DFT results

Task: estimate the r²SCAN result for an O atom (bonded to 1 In, 1 Ga and 1 Zn; 3.46 Å from the defect) at interstitial H (charge +1; as a hydroxyl; nearest metals Zn at 2.3 Å, In at 2.7 Å, In at 2.7 Å, In at 2.8 Å and Zn at 3.0 Å) in InGaZnO4 (amorphous, quench rate = 3 K/ps) (remark: not checked against measurements; a learned potential made the glass; without the cell's charged background, about 0.2 eV higher per unit of positive charge; with the core hole its sign may differ).
Answer: O 1s binding energy shift in the initial-state approximation, relative to the O mean in the pristine film -0.07 eV and initial-state oxygen 1s core-electron binding energy minus that of the same atom without the defect 0.22 eV

Q: What does r²SCAN give for an O atom (bonded to 1 In, 1 Ga and 2 Zn; 3.90 Å from the defect) at interstitial H (charge -1; as H on metal; nearest metals Zn at 1.8 Å, In at 1.8 Å, Ga at 2.5 Å, Ga at 3.1 Å and In at 3.2 Å) in a-In–Ga–Zn–O with cation ratio In:Ga:Zn = 2:2:1 (remark: not checked against measurements; a learned potential made the glass; usually not the lowest form at this charge; without the cell's charged background, about 0.2 eV higher per unit of positive charge; with the core hole its sign may differ)?
A: The O 1s binding energy shift in the initial-state approximation, relative to the O mean in the pristine film is -0.12 eV and the initial-state oxygen 1s core-electron binding energy minus that of the same atom without the defect is -0.21 eV.

Task: estimate the r²SCAN result for an O atom (bonded to 1 In and 2 Ga; 3.43 Å from the defect) at an O vacancy (charge +2; the missing O was bonded to 2 In and 1 Ga; nearest metals In at 2.2 Å, Ga at 2.9 Å, Zn at 3.2 Å, In at 3.4 Å and Ga at 3.8 Å) in a-In–Ga–Zn–O with cation ratio In:Ga:Zn = 2:1:1 (remark: not checked against measurements; a learned potential made the glass; without the cell's charged background, about 0.2 eV higher per unit of positive charge; with the core hole its sign may differ).
Answer: O 1s binding energy shift in the initial-state approximation, relative to the O mean in the pristine film -0.23 eV and initial-state oxygen 1s core-electron binding energy minus that of the same atom without the defect 0.09 eV

Q: What does r²SCAN give for an O atom (bonded to 2 In and 1 Ga; 2.58 Å from the defect) at an O vacancy holding one H (charge -1; as H on metal; the missing O was bonded to 1 In and 2 Ga; nearest metals Ga at 1.8 Å, Ga at 2.0 Å, Ga at 2.8 Å, In at 3.0 Å and Zn at 3.3 Å) in a-In–Ga–Zn–O with cation ratio In:Ga:Zn = 1:3:2 (remark: not checked against measurements; a learned potential made the glass; metals trap two of the electrons, and in HSE06 such forms are almost never as stable as charge +1; includes a lasting rearrangement of the glass; without the cell's charged background, about 0.2 eV higher per unit of positive charge; with the core hole its sign may differ)?
A: The O 1s binding energy shift in the initial-state approximation, relative to the O mean in the pristine film is 0.01 eV and the initial-state oxygen 1s core-electron binding energy minus that of the same atom without the defect is -0.06 eV.

Q: What does r²SCAN give for an O atom (bonded to 3 Ga; to 1 In and 3 Ga without the defect; 3.89 Å from the defect) at interstitial H (charge -1; as a hydroxyl; nearest metals Ga at 2.3 Å, Ga at 2.5 Å, In at 2.7 Å, Ga at 2.9 Å and In at 3.1 Å) in amorphous indium gallium oxide with an atomic In:Ga ratio of 1:2 (remark: not checked against measurements; a learned potential made the glass; metals trap two of the electrons, and in HSE06 such forms are almost never as stable as charge +1; without the cell's charged background, about 0.2 eV higher per unit of positive charge; with the core hole its sign may differ)?
A: The O 1s binding energy shift in the initial-state approximation, relative to the O mean in the pristine film is -0.05 eV and the initial-state oxygen 1s core-electron binding energy minus that of the same atom without the defect is -0.24 eV.

Q: What does r²SCAN give for an O atom (bonded to 2 In, 1 Ga and 1 Zn; 3.75 Å from the defect) at interstitial H (charge +1; as a hydroxyl; nearest metals Zn at 2.5 Å, In at 2.6 Å, Ga at 2.6 Å, In at 3.3 Å and Ga at 3.4 Å) in a-In–Ga–Zn–O with cation ratio In:Ga:Zn = 4:2:3 (remark: not checked against measurements; a learned potential made the glass; includes a lasting rearrangement of the glass; without the cell's charged background, about 0.2 eV higher per unit of positive charge; with the core hole its sign may differ)?
A: The O 1s binding energy shift in the initial-state approximation, relative to the O mean in the pristine film is -0.09 eV and the initial-state oxygen 1s core-electron binding energy minus that of the same atom without the defect is -0.01 eV.

Task: estimate the r²SCAN result for an O atom (bonded to 1 Ga and 2 Zn; 3.71 Å from the defect) at interstitial H (charge +1; as a hydroxyl; nearest metals Ga at 2.4 Å, Zn at 2.5 Å, Zn at 2.6 Å, Zn at 2.8 Å and Ga at 2.9 Å) in a-In–Ga–Zn–O with cation ratio In:Ga:Zn = 1:1:2 (remark: not checked against measurements; a learned potential made the glass; without the cell's charged background, about 0.2 eV higher per unit of positive charge; with the core hole its sign may differ).
Answer: O 1s binding energy shift in the initial-state approximation, relative to the O mean in the pristine film 0.32 eV and initial-state oxygen 1s core-electron binding energy minus that of the same atom without the defect 0.27 eV

Task: estimate the r²SCAN result for an O atom (bonded to 3 In and 1 Zn; 3.87 Å from the defect) at interstitial H (charge -1; as H on metal; nearest metals In at 1.8 Å, In at 2.1 Å, Ga at 2.9 Å, In at 3.6 Å and In at 3.7 Å) in amorphous In-Ga-Zn oxide (In:Ga:Zn = 10:1:1) (remark: not checked against measurements; a learned potential made the glass; usually not the lowest form at this charge; without the cell's charged background, about 0.2 eV higher per unit of positive charge; with the core hole its sign may differ).
Answer: O 1s binding energy shift in the initial-state approximation, relative to the O mean in the pristine film 0.10 eV and initial-state oxygen 1s core-electron binding energy minus that of the same atom without the defect 0.16 eV

Task: estimate the r²SCAN result for an O atom (bonded to 2 Ga and 1 Zn; 2.95 Å from the defect) at an O vacancy (charge 0; the missing O was bonded to 2 Ga and 1 Zn; nearest metals Ga at 1.4 Å, Ga at 1.7 Å, Zn at 2.0 Å, Zn at 3.0 Å and In at 3.2 Å) in a-In–Ga–Zn–O with cation ratio In:Ga:Zn = 2:1:2 (remark: not checked against measurements; a learned potential made the glass; with the core hole its sign may differ).
Answer: O 1s binding energy shift in the initial-state approximation, relative to the O mean in the pristine film 0.04 eV and initial-state oxygen 1s core-electron binding energy minus that of the same atom without the defect -0.14 eV

Task: estimate the r²SCAN result for an O atom (bonded to 4 In; to 3 In without the defect; 2.56 Å from the defect) at an O vacancy holding two H (charge 0; as two H on metals; the missing O was bonded to 3 In; nearest metals In at 2.0 Å, In at 2.1 Å, In at 2.3 Å, In at 2.8 Å and In at 3.3 Å) in amorphous indium zinc oxide with an atomic In:Zn ratio of 5:1 (remark: not checked against measurements; a learned potential made the glass; with the core hole its sign may differ).
Answer: O 1s binding energy shift in the initial-state approximation, relative to the O mean in the pristine film -0.14 eV and initial-state oxygen 1s core-electron binding energy minus that of the same atom without the defect -0.15 eV

Q: What does r²SCAN give for an O atom (bonded to 3 In and 1 Ga; 2.70 Å from the defect) at an O vacancy (charge 0; the missing O was bonded to 3 In and 1 Ga; nearest metals Ga at 1.7 Å, In at 2.0 Å, In at 2.5 Å, In at 2.7 Å and In at 3.2 Å) in amorphous indium gallium oxide with an atomic In:Ga ratio of 1:1 (remark: not checked against measurements; a learned potential made the glass; it may ionize in a larger cell; with the core hole its sign may differ)?
A: The O 1s binding energy shift in the initial-state approximation, relative to the O mean in the pristine film is 0.14 eV and the initial-state oxygen 1s core-electron binding energy minus that of the same atom without the defect is 0.09 eV.

Task: estimate the r²SCAN result for an O atom (bonded to 2 In, 1 Ga and 1 Zn; 3.49 Å from the defect) at an O vacancy holding two H (charge +2; as one H on metal and a hydroxyl; the missing O was bonded to 3 In; nearest metals In at 1.8 Å, In at 2.5 Å, In at 2.7 Å, Zn at 3.3 Å and In at 3.5 Å) in a-In–Ga–Zn–O with cation ratio In:Ga:Zn = 3:1:1 (remark: not checked against measurements; a learned potential made the glass; without the cell's charged background, about 0.2 eV higher per unit of positive charge; with the core hole its sign may differ).
Answer: O 1s binding energy shift in the initial-state approximation, relative to the O mean in the pristine film -0.22 eV and initial-state oxygen 1s core-electron binding energy minus that of the same atom without the defect -0.17 eV

Q: What does r²SCAN give for an O atom (bonded to 2 In and 1 Zn; 2.46 Å from the defect) at an O vacancy holding two H (charge +2; as one H on metal and a hydroxyl; the missing O was bonded to 1 In and 3 Zn; nearest metals Zn at 1.7 Å, Zn at 2.2 Å, Zn at 2.2 Å, In at 2.5 Å and Zn at 3.0 Å) in a-In–Ga–Zn–O with cation ratio In:Ga:Zn = 2:1:3 (remark: not checked against measurements; a learned potential made the glass; without the cell's charged background, about 0.2 eV higher per unit of positive charge; with the core hole its sign may differ)?
A: The O 1s binding energy shift in the initial-state approximation, relative to the O mean in the pristine film is -0.18 eV and the initial-state oxygen 1s core-electron binding energy minus that of the same atom without the defect is 0.37 eV.

Task: estimate the r²SCAN result for an O atom (bonded to 3 Ga; 3.93 Å from the defect) at interstitial H (charge -1; as a hydroxyl; nearest metals Ga at 2.3 Å, Zn at 2.8 Å, Ga at 3.0 Å, Ga at 3.1 Å and Ga at 3.1 Å) in amorphous gallium zinc oxide with an atomic Ga:Zn ratio of 5:1 (remark: not checked against measurements; a learned potential made the glass; metals trap two of the electrons, and in HSE06 such forms are almost never as stable as charge +1; without the cell's charged background, about 0.2 eV higher per unit of positive charge; with the core hole its sign may differ).
Answer: O 1s binding energy shift in the initial-state approximation, relative to the O mean in the pristine film 0.33 eV and initial-state oxygen 1s core-electron binding energy minus that of the same atom without the defect -0.49 eV

Task: estimate the r²SCAN result for an O atom (bonded to 3 Ga; to 2 Ga and 1 Zn without the defect; 1.63 Å from the defect) at an O vacancy (charge +2; the missing O was bonded to 3 Ga; nearest metals Ga at 2.0 Å, Ga at 2.2 Å, Ga at 2.4 Å, Zn at 3.1 Å and Ga at 3.1 Å) in amorphous gallium zinc oxide with an atomic Ga:Zn ratio of 2:1 (remark: not checked against measurements; a learned potential made the glass; without the cell's charged background, about 0.2 eV higher per unit of positive charge; with the core hole its sign may differ).
Answer: O 1s binding energy shift in the initial-state approximation, relative to the O mean in the pristine film 0.85 eV and initial-state oxygen 1s core-electron binding energy minus that of the same atom without the defect 1.17 eV

Q: What does r²SCAN give for an O atom (bonded to 1 In, 1 Ga and 2 Zn; 3.14 Å from the defect) at interstitial H (charge -1; as H on metal; nearest metals Zn at 1.6 Å, Ga at 2.6 Å, Ga at 2.7 Å, Ga at 3.1 Å and Ga at 3.1 Å) in a-In–Ga–Zn–O with cation ratio In:Ga:Zn = 2:3:1 (remark: not checked against measurements; a learned potential made the glass; usually not the lowest form at this charge; without the cell's charged background, about 0.2 eV higher per unit of positive charge; with the core hole its sign may differ)?
A: The O 1s binding energy shift in the initial-state approximation, relative to the O mean in the pristine film is -0.14 eV and the initial-state oxygen 1s core-electron binding energy minus that of the same atom without the defect is 0.01 eV.

Q: What does r²SCAN give for an O atom (bonded to 1 In and 3 Zn; 2.82 Å from the defect) at interstitial H (charge -1; as H on metal; nearest metals Zn at 1.7 Å, Zn at 1.7 Å, In at 2.7 Å, In at 3.0 Å and Zn at 3.0 Å) in amorphous indium zinc oxide with an atomic In:Zn ratio of 1:5 (remark: not checked against measurements; a learned potential made the glass; usually not the lowest form at this charge; without the cell's charged background, about 0.2 eV higher per unit of positive charge; with the core hole its sign may differ)?
A: The O 1s binding energy shift in the initial-state approximation, relative to the O mean in the pristine film is 0.17 eV and the initial-state oxygen 1s core-electron binding energy minus that of the same atom without the defect is -0.10 eV.

Q: What does r²SCAN give for an O atom (bonded to 1 Ga and 2 Zn; 2.81 Å from the defect) at an O vacancy (charge +2; the missing O was bonded to 2 Ga and 2 Zn; nearest metals Zn at 1.6 Å, Zn at 2.1 Å, Ga at 2.4 Å, Ga at 2.9 Å and Zn at 3.1 Å) in amorphous gallium zinc oxide with an atomic Ga:Zn ratio of 1:2 (remark: not checked against measurements; a learned potential made the glass; includes a lasting rearrangement of the glass; without the cell's charged background, about 0.2 eV higher per unit of positive charge; with the core hole its sign may differ)?
A: The O 1s binding energy shift in the initial-state approximation, relative to the O mean in the pristine film is -0.20 eV and the initial-state oxygen 1s core-electron binding energy minus that of the same atom without the defect is 0.30 eV.

Q: What does r²SCAN give for an O atom (bonded to 3 In and 1 Zn; 2.57 Å from the defect) at an O vacancy holding one H (charge +1; as H on metal; the missing O was bonded to 3 In and 1 Zn; nearest metals Zn at 1.9 Å, In at 2.1 Å, In at 2.2 Å, In at 2.4 Å and In at 3.6 Å) in a-In–Ga–Zn–O with cation ratio In:Ga:Zn = 4:1:1 (remark: not checked against measurements; a learned potential made the glass; without the cell's charged background, about 0.2 eV higher per unit of positive charge; with the core hole its sign may differ)?
A: The O 1s binding energy shift in the initial-state approximation, relative to the O mean in the pristine film is 0.19 eV and the initial-state oxygen 1s core-electron binding energy minus that of the same atom without the defect is 0.35 eV.

Q: What does r²SCAN give for an O atom (neighbours Ga at 1.90 Å (which has 4 O), In at 2.11 Å (5 O), In at 2.25 Å (6 O), In at 2.33 Å (6 O)) in amorphous In-Ga oxide (In:Ga = 3:1) (defect-free, quenched sample 3) (remark: not checked against measurements; a learned potential made the glass)?
A: The O 1s binding energy shift in the initial-state approximation, relative to the O mean in the pristine film is 0.42 eV.

Task: estimate the r²SCAN result for an O atom (bonded to 2 In and 1 Zn; 2.82 Å from the defect) at an O vacancy holding two H (charge 0; as two H on metals; the missing O was bonded to 3 In; nearest metals In at 2.0 Å, In at 2.4 Å, In at 2.5 Å, In at 2.6 Å and In at 3.1 Å) in a-In–Ga–Zn–O with cation ratio In:Ga:Zn = 5:1:6 (remark: not checked against measurements; a learned potential made the glass; includes a lasting rearrangement of the glass; with the core hole its sign may differ).
Answer: O 1s binding energy shift in the initial-state approximation, relative to the O mean in the pristine film -0.23 eV and initial-state oxygen 1s core-electron binding energy minus that of the same atom without the defect -0.10 eV

Q: What does r²SCAN give for an O atom (bonded to 4 In; 3.40 Å from the defect) at interstitial H (charge +1; as a hydroxyl; nearest metals In at 2.6 Å, In at 2.6 Å, In at 2.8 Å, In at 2.8 Å and In at 3.5 Å) in a-In2O3 (remark: not checked against measurements; a learned potential made the glass; without the cell's charged background, about 0.2 eV higher per unit of positive charge; with the core hole its sign may differ)?
A: The O 1s binding energy shift in the initial-state approximation, relative to the O mean in the pristine film is 0.18 eV and the initial-state oxygen 1s core-electron binding energy minus that of the same atom without the defect is -0.02 eV.

Task: estimate the r²SCAN result for an O atom (bonded to 1 Ga and 3 Zn; 2.95 Å from the defect) at interstitial H (charge -1; as H on metal; nearest metals Zn at 1.6 Å, Zn at 1.9 Å, Ga at 2.2 Å, Ga at 3.0 Å and Ga at 3.1 Å) in amorphous gallium zinc oxide with an atomic Ga:Zn ratio of 1:1 (remark: not checked against measurements; a learned potential made the glass; usually not the lowest form at this charge; without the cell's charged background, about 0.2 eV higher per unit of positive charge; with the core hole its sign may differ).
Answer: O 1s binding energy shift in the initial-state approximation, relative to the O mean in the pristine film 0.20 eV and initial-state oxygen 1s core-electron binding energy minus that of the same atom without the defect 0.01 eV